Calculations on a Zn atom (bonded to 4 O; 3.25 Å from the defect) at interstitial H (charge -1; as a hydroxyl; nearest metals Zn at 2.4 Å, Ga at 2.4 Å, Ga at 2.4 Å, Zn at 2.5 Å and Ga at 2.6 Å) in a-Ga-Zn-O (cation ratio Ga:Zn = 2:1) with HSE06 on r2SCAN geometries (remark: such values missed their lab check; a learned potential made the glass; metals trap two of the electrons; includes a lasting rearrangement of the glass) yield a C_Q (e²qQ/h) of ⁶⁷Zn of -28.3 MHz. With DFT (r2SCAN), we obtain for a Zn atom (bonded to 4 O; 2.61 Å from the defect) at an O vacancy holding two H (charge +2; as one H on metal and a hydroxyl; the missing O was bonded to 2 Ga and 1 Zn; nearest metals Ga at 1.8 Å, Zn at 2.2 Å, Ga at 2.9 Å, Zn at 3.1 Å and Ga at 3.2 Å) in a-Ga-Zn-O (cation ratio Ga:Zn = 1:1) (remark: such values missed their lab check; a learned potential made the glass) a C_Q (e²qQ/h) of ⁶⁷Zn of 27.9 MHz and a ηQ of 0.76. With HSE06 on r2SCAN geometries, we obtain for a Zn atom (bonded to 4 O; 2.10 Å from the defect) at an O vacancy with one H 3.9 Å away (charge -1; as H on metal; the missing O was bonded to 4 Zn; the metals nearest to the vacant site are Zn at 1.6 Å, Zn at 1.8 Å, Zn at 1.9 Å, Zn at 2.1 Å and Zn at 2.9 Å) in a-Ga-Zn-O (cation ratio Ga:Zn = 1:2) (remark: such values missed their lab check; a learned potential made the glass; it may ionize in a larger cell; metals trap two of the electrons, and in HSE06 such forms are almost never as stable as charge +1) a C_Q (e²qQ/h) of ⁶⁷Zn of -20.5 MHz. Calculations on a Zn atom (bonded to 4 O; 3.86 Å from the defect) at an O vacancy with one H 3.6 Å away (charge -1; as H on metal; the missing O was bonded to 4 Zn; the metals nearest to the vacant site are Zn at 1.6 Å, In at 1.6 Å, Zn at 1.9 Å, Zn at 3.3 Å and Zn at 3.5 Å) in amorphous InGaZnO_x (In/Ga/Zn molar ratio 1/3/6) with HSE06 on r2SCAN geometries (remark: such values missed their lab check; a learned potential made the glass; metals trap two of the electrons, and in HSE06 such forms are almost never as stable as charge +1) yield a C_Q (e²qQ/h) of ⁶⁷Zn of 27.1 MHz. With DFT (r2SCAN), we obtain for a Zn atom (bonded to 4 O; 3.03 Å from the defect) at interstitial H (charge -1; as H on metal; nearest metals Zn at 1.7 Å, Ga at 1.8 Å, Zn at 2.2 Å, Zn at 3.0 Å and Zn at 3.1 Å) in a-Ga-Zn-O (cation ratio Ga:Zn = 1:5) (remark: such values missed their lab check; a learned potential made the glass; usually not the lowest form at this charge) a C_Q (e²qQ/h) of ⁶⁷Zn of 14.2 MHz and a ηQ of 0.54. Calculations on a Zn atom (bonded to 4 O; 3.25 Å from the defect) at an O vacancy (charge 0; the missing O was bonded to 2 In and 1 Zn; nearest metals In at 1.6 Å, Zn at 1.6 Å, In at 2.1 Å, Zn at 2.9 Å and Zn at 3.2 Å) in a-In-Zn-O (cation ratio In:Zn = 1:2) with DFT (r2SCAN) (remark: such values missed their lab check; a learned potential made the glass) yield a C_Q (e²qQ/h) of ⁶⁷Zn of -20.9 MHz and a ηQ of 0.23. With HSE06 on r2SCAN geometries, we obtain for a Zn atom (bonded to 4 O; 3.14 Å from the defect) at an O vacancy with one H 3.4 Å away (charge -1; as H on metal; the missing O was bonded to 4 Zn; the metals nearest to the vacant site are In at 1.8 Å, Zn at 1.9 Å, Zn at 1.9 Å, Zn at 2.7 Å and Zn at 3.1 Å) in amorphous In-Zn oxide (In:Zn = 1:3) (remark: such values missed their lab check; a learned potential made the glass; it may ionize in a larger cell; metals trap two of the electrons, and in HSE06 such forms are almost never as stable as charge +1) a C_Q (e²qQ/h) of ⁶⁷Zn of 10.7 MHz. With DFT (r2SCAN), we obtain for a Zn atom (bonded to 4 O; 3.70 Å from the defect) at an O vacancy (charge 0; the missing O was bonded to 2 In and 2 Zn; nearest metals In at 1.6 Å, Zn at 1.8 Å, In at 2.3 Å, Zn at 2.5 Å and Zn at 3.4 Å) in amorphous In-Ga-Zn oxide (In:Ga:Zn = 2:1:3) (remark: such values missed their lab check; a learned potential made the glass) a C_Q (e²qQ/h) of ⁶⁷Zn of 17.7 MHz and a ηQ of 0.74. Calculations on a Zn atom (bonded to 4 O; 2.12 Å from the defect) at an O vacancy (charge +2; the missing O was bonded to 4 Zn; nearest metals Zn at 1.9 Å, Zn at 1.9 Å, Zn at 2.1 Å, Zn at 2.3 Å and Zn at 3.4 Å) in amorphous In-Zn oxide (In:Zn = 1:5) with DFT (r2SCAN) (remark: such values missed their lab check; a learned potential made the glass; includes a lasting rearrangement of the glass) yield a C_Q (e²qQ/h) of ⁶⁷Zn of -16.9 MHz and a ηQ of 0.28. Calculations on a Zn atom (bonded to 4 O; 3.11 Å from the defect) at an O vacancy holding one H (charge +1; as H on metal; the missing O was bonded to 2 In and 2 Zn; nearest metals In at 1.9 Å, Zn at 2.0 Å, Zn at 2.2 Å, In at 3.0 Å and Ga at 3.0 Å) in amorphous InGaZnO_x (In/Ga/Zn molar ratio 1/1/4) with HSE06 on r2SCAN geometries (remark: such values missed their lab check; a learned potential made the glass) yield a C_Q (e²qQ/h) of ⁶⁷Zn of 16.5 MHz.